{"compound": "WS2 (2H polytype, P63/mmc) containing 7.7×10²⁰ Ti atoms per cm³ on 4.17% of its W lattice sites", "system": "layered bulk, neutral dopants in a periodic supercell, undoped r2SCAN+rVV10 lattice parameters, without SOC", "method": "HSE06 on r2SCAN+rVV10 geometries", "remark": "not checked against measurements", "height of the conduction valley at 0.25 of the K-to-H distance above the conduction band minimum in the pristine host [eV]": 0.122, "change on doping in the energy of the conduction valley at 0.25 of the way from K to H relative to the band edge [eV]": 0.006}
{"compound": "2H-MoSe2 (P63/mmc) with S on 6.25% of the Se sites (2.0×10²¹ cm⁻³)", "system": "bulk layered crystal, periodic array of neutral dopants, at the undoped r2SCAN+rVV10 lattice, no spin-orbit coupling", "method": "TASK on r2SCAN+rVV10 geometries", "remark": "not checked against measurements", "height of the conduction valley at 0.25 of the K-to-H distance above the conduction band minimum in the pristine host [eV]": 0.032, "change on doping in the energy of the conduction valley at 0.25 of the way from K to H relative to the band edge [eV]": -0.069, "depth of the K valence valley below the VBM, undoped host [eV]": 0.330, "variation with doping of the valence-band valley depth at K below the VB maximum [eV]": 0.037}
{"compound": "2H-WS2 (P63/mmc) with Te on 6.25% of the S sites (2.3×10²¹ cm⁻³)", "system": "bulk layered crystal, periodic array of neutral dopants, at the undoped r2SCAN+rVV10 lattice, no spin-orbit coupling", "method": "LAK on r2SCAN+rVV10 geometries", "remark": "not checked against measurements", "height of the conduction valley at 0.25 of the K-to-H distance above the conduction band minimum in the pristine host [eV]": 0.162, "change on doping in the energy of the conduction valley at 0.25 of the way from K to H relative to the band edge [eV]": 0.161}